{"formula": "cubic rocksalt (B1) AlN with gallium and lutetium substituting 4.17% and 4.17% of the cations, respectively", "case": "cell and ions relaxed to zero stress, single Al₄₄Ga₂Lu₂N₄₈ SQS cell", "xc": "DFT-LDA", "remark": "the same calculation in r2SCAN+rVV10 missed its lab check", "energy referenced to the wurtzite polymorph [meV per formula unit]": 235.0}